Crystal & Symmetry & Functional & Photoluminescence (PL) emission energy of divalent manganese from r2SCAN with a Hubbard U correction [eV] \\
\hline
SrLaMgTaO$_{6}$ & P2$_{1}$, No. 4 & r2SCAN+U, scaled to measurement & 1.58 \\
LuZnBe(PO$_{4}$)F$_{4}$ & I$\bar{4}$m2, No. 119 & r2SCAN+U, scaled to measurement & 2.47 \\
Sr$_{3}$Al$_{2}$F$_{12}$ & Ia$\bar{3}$d, No. 230 & r2SCAN+U, scaled to measurement & 2.26 \\
ilmenite-type zinc metatitanate & R$\bar{3}$, No. 148 & r2SCAN+U, scaled to measurement & 1.76 \\
SrBeF4 & Cmcm & r2SCAN+U, scaled to measurement & 2.53 \\
SrMgB2O5 & Pbca & r2SCAN+U, scaled to measurement & 1.98 \\
Sr$_{2}$SbAs$_{3}$O$_{12}$ & P$\bar{3}$1m, No. 162 & r2SCAN+U, scaled to measurement & 2.58 \\
Sr2Ca(SO4)F4 & Pmma & r2SCAN+U, scaled to measurement & 2.27 \\